Simulation summary

Calculations on O2/porous h-BN (one molecule, free-standing monolayer, one six-atom ring removed, one H on each of the 6 pore-edge atoms) with rev-vdW-DF2 on r²SCAN+rVV10 geometries (remark: r2SCAN+rVV10 missed its lab check on the few such cases measured; bonds of the sheet break open; the molecule pulls one of the sheet's atoms from its place; one such state, which may not be the lowest) yield an energy relative to the free gas (dissociated and chemisorbed) of -6.57 eV.
With rev-vdW-DF2 on r²SCAN+rVV10 geometries, we obtain for free-standing porous graphene (one hexagon of six atoms removed, all 6 edge atoms singly H-terminated) with one Cl2 molecule on it (remark: r2SCAN+rVV10 missed its lab check on the few such cases measured; Cl comes free of the sheet; one such state, which may not be the lowest) an energy relative to the free gas (dissociated) of -0.62 eV.